Computed values

Q: What does r2SCAN + SOC give for electrons in BaSi2O5 in Pnma?
A: The largest ratio of power factor to scattering time at 300 K is 2.9 ×10¹⁰ W/(m K² s), the largest ratio of power factor to scattering time at 600 K is 8.4 ×10¹⁰ W/(m K² s) and the largest ratio of power factor to scattering time at 900 K is 15 ×10¹⁰ W/(m K² s).

Task: estimate the r²SCAN result for SrZr(AsO4)2 in C2/m, #12.
Answer: average volume per atom 15.0 Å³/atom

Q: What does r2SCAN+U give for Fe9O10 in P-1?
A: The net magnetization is 0.32 μB/atom.

Task: estimate the r2SCAN+rVV10 and r2SCAN result for Ga7AlSb8 in F-43m, #216.
Answer: maximum e33 over all directions 0.23 C m⁻², piezoelectric coefficient d33 maximized over crystal orientation 2.7 pC/N, maximum shear piezoelectric response d_shear 4.6 pC/N, unsigned hydrostatic piezo coefficient dh 0.0 pC/N, piezoelectric voltage constant g33 maximized over crystal orientation 19.2 mV m/N and maximum k_t² 0.3 %

Q: What does r²SCAN give for Ca(HF2)2 in Fddd, #70?
A: The enthalpy of formation is -2.80 eV/atom.

Task: estimate the r²SCAN result for SrMg2Ga2N4 in Cm, #8.
Answer: elastic modulus c11 209 GPa, elastic modulus c12 68.5 GPa, elastic modulus c13 103 GPa, elastic modulus c22 265 GPa, elastic modulus c23 70.8 GPa and elastic modulus c33 209 GPa

Q: What does r²SCAN give for Na2CoSe2 in Ibam, #72 (temp. 300 K)?
A: The median mean free path of heat carriers is 17 nm, the median speed of heat-carrying phonons is 1.7 km/s and the median phonon scattering time for heat-carrying modes is 8.5 ps.

Task: estimate the r2SCAN and r2SCAN+rVV10 result for Cu2InAlTe4 in I-42m, #121.
Answer: optical permittivity ε_opt 9.93, ε0 − ε∞ 1.94, RI 3.15, linear birefringence 0.064, below-gap reflectance 0.269 and electronic polarizability volume 40.6 Å³ per formula unit